Calculated properties

Within DFT (r2SCAN), orthorhombic Cu₂CdGeSe₄ is found to have an ε_∞ (r2SCAN) of 11.01.
Within r2SCAN+rVV10, an Ag interstitial in HgCdTeSe (space group R3m) is found to have a single-atom silver binding energy in the host of -1.24 eV, a V(host + one Ag atom) − V(host) of 15.8 Å^3 and a ΔM_tot of the cell on adding one Ag atom of 0.00 μB.
Within a search for surface states (r2SCAN), Sr₂CaWO₆ (space group Pmmn) (remark: the crystal distorts in a learned potential) is found to have a calculated extent of unoccupied surface states into the band gap of 0.05 eV, a calculated extent of occupied surface states into the band gap of 0.61 eV and a calculated energy range of the band gap covered by surface states of 0.66 eV.
SnAs₃ (space group R3̄m) was studied in r2SCAN+rVV10, where its compression modulus equals 48 GPa.